An O vacancy (charge +1; the missing O was bonded to 2 Ga and 2 Zn; nearest metals Ga at 1.8 Å, Zn at 2.0 Å, Zn at 2.3 Å, Ga at 2.4 Å and Ga at 3.6 Å) in a-InGaZnO4 cooled at a rate of 3 × 10¹² K/s was studied in HSE06 (remark: not checked against measurements; a learned potential made the glass), where its energy with respect to the mean of the two adjacent charge states (positive means this state is never stable) equals 1.31 eV.